Computed values

| Crystal | Space group | Case | Functional | Remark | Result | expt. |
|---|---|---|---|---|---|---|
| NbMnPt14 | P4/mmm | neutral Pt vacancy (site 3 of 5), 32-atom cell, from the pure elements | r²SCAN | - | ΔE_f 1.80 eV | - |
| SrSn4Se5 | C2/m | P incorporated on the Se sublattice (site 2 of 3), 1 out of 15 | HSE06 | doubtful: the cells may differ in a second way, such as a distortion that only some of them made, so their differences needn't come from the stated change | theoretical max. energy gap near E_F 0.468 eV | - |
| cubic KTaO3 | - | - | optB88-vdW | - | theoretical max. energy gap near E_F 2.066 eV; theoretical gap between the highest occupied and lowest unoccupied levels 2.066 eV | band gap 3.5 eV (n-type) |
| ScIrAl2 | Cmcm | (0 0 1) facet, t_film = 10.5 Å | HSE06 | doubtful | vacuum work function 4.04 eV | - |
| MgZrF6 | Fm-3m | vanadium incorporated on the Zr sublattice, 1 out of 4 | mBEEF | - | net spin magnetic moment per cell 1 μ_B; largest single-site spin moment (m_max) 1.050 μ_B | - |
| ScSbSe2Te | Cm | freestanding sheet, 1 monolayer | LDA | doubtful: it includes the strain energy of another functional's geometry | E_form -0.81 eV/atom | - |
| Sr2Au3Al6 | P-62m | - | SG4 | doubtful: it includes the strain energy of another functional's geometry | E_form -0.47 eV/atom | - |
| LaPdSi | P213 | - | MACE-MPA-0 (machine-learned potential) | - | G_H 17.85 GPa; Young's modulus (Voigt–Reuss–Hill average) 50.24 GPa; elastic modulus C11 105.2 GPa; elastic modulus C12 82.71 GPa; elastic modulus C44 24.30 GPa; Poisson's ratio (Voigt–Reuss–Hill average) 0.407 | - |
| ordered Sr0.5Ca0.5BiO3 | R3 | - | GGA-PBEsol | - | directionally averaged hole effective mass (harmonic mean) 1.163 m_e; G_H 49.67 GPa; Young's modulus (Voigt–Reuss–Hill average) 128.3 GPa; maximum zone-centre vibrational frequency of the computational cell 520.1 cm⁻¹; Poisson's ratio (Voigt–Reuss–Hill average) 0.291; polycrystalline longitudinal elastic wave velocity v_l 4.925 km/s | - |
| Ba2RuSnO6 | Fm-3m | neutral Ba-site vacancy, supercell size: 30 atoms | GGA-PBEsol | - | mean radial displacement of the defect's first coordination shell (positive outward) 0.070 Å; largest displacement magnitude among host-lattice atoms 0.107 Å | - |
| Li4Sr3Ge2N6 | C2/m | neutral Ge-site vacancy, supercell size: 45 atoms | r²SCAN | - | net spin magnetic moment per cell 3.966 μ_B; largest single-site spin moment (m_max) 0.826 μ_B | - |
| Rb2NaP | P63/mmc | (10-10) facet, t_film = 18.2 Å | r²SCAN | - | vacuum work function 2.23 eV | - |
| Ba3MgAg2 | P4/mmm | (1 1 0) facet, t_film = 8.6 Å | r²SCAN | - | mean NN distance 3.476 Å; slab thickness between the outermost nuclei 6.012 Å; shortest interatomic contact 3.314 Å | - |
| VPd3 | P63/mmc | (0001) facet, t_film = 8.8 Å | LDA | doubtful: it includes the strain energy of another functional's geometry | E_surf 2.12 J m-2 | - |
| Ta2V2N3 | Fmmm | - | r²SCAN | - | near-Fermi-level density of states (DOS, window half-width ≈ 0.4 eV) 0.523 states/eV per atom | - |
| MgZrNi2Bi2 | I-42d | (110) surface, 4.4 Å film | vdW-DF3-opt2 | - | valence band maximum below the vacuum level 4.19 eV | - |
| Mo4ReS8Se2 | Cm | - | r2SCAN+D3(BJ) | - | E_form -0.88 eV/atom | - |
| CsRbHg3Sn2S8 | P1 | - | HSE06 | doubtful: it relaxed to a cell whose proportions differ from the given one's by over 8% | theoretical E_gap 2.77 eV | - |
| Zr5Pb3Se | P63/mcm | neutral Zr-on-Pb antisite, 36-atom cell | GGA-PBEsol | - | near-Fermi-level density of states (DOS, window half-width ≈ 0.4 eV) 0.593 states/eV per atom | - |
| Mg2RuIn | P63/mmc | - | HSE06 | doubtful: it includes the strain energy of another functional's geometry | E_form -0.10 eV/atom | - |
| Ta3NbP4 | Imm2 | (100) surface, 6.6 Å film | r²SCAN | - | vacuum work function 4.41 eV | - |
| TaMoSi | P-62m | As incorporated on the Si sublattice (6-fold site), 1 out of 9 | GGA-PBEsol | - | energy of substitution 0.69 eV | - |
| Zr2MoSi6 | C222 | (0 0 1) facet, t_film = 13.4 Å | HISS+SOC | - | vacuum work function 3.34 eV | - |
| Mo3ReS7Te | Pm | - | r2SCAN+D3(BJ) | - | near-Fermi-level density of states (DOS, window half-width ≈ 0.4 eV) 0.262 states/eV per atom; near-E_F spin polarization 11.18 %; largest single-site spin moment (m_max) 0.399 μ_B | - |